At the r²SCAN+rVV10 level, MnHf8Te6 (Pmmn, No. 59) shows a total magnetic moment per atom of 0.00 μ_B/atom.
At the r2SCAN meta-GGA level, BiTiRuO6 (P312, No. 149) shows a volume per atom of 12.7 A^3/atom.
At the r2SCAN meta-GGA level, CaPd3P2(20-1) (C2/m, No. 12) shows an E_vac − EF of 4.14 eV.
According to r2SCAN meta-GGA, Pr2IrSi3(0001) (P6/mmm, No. 191) has a surface energy γ of 1.64 J m-2.
At the r²SCAN+U level, Ge2V2O7 (C2/c, No. 15) shows a bulk modulus K of 100 GPa.
According to r2SCAN meta-GGA, MnNi2 (Cmmm, No. 65) (remark: the magnetic order is undecided) has a largest local moment of 3.55 μ_B, a magnetisation μ0M of 1.65 T, a spin polarization ratio at the Fermi energy (absolute value) of 47 % and an energy change from FM to the most stable non-FM ordering of 3 meV per magnetic atom.
At the r2SCAN meta-GGA level, Zn2OS (I-42d) shows a ρ of 4.88 g/cm^3, an energy relative to the most stable decomposition products of 65 meV atom⁻¹ and a cohesive energy Ec of 3.43 eV per atom.
According to r²SCAN, harmonic, Y3Cu4Ge4 (Immm, No. 71) (element: Y) has a square root of the one-axis MSD of yttrium atoms at 298 K calculated with the r²SCAN functional of 0.073 angstrom.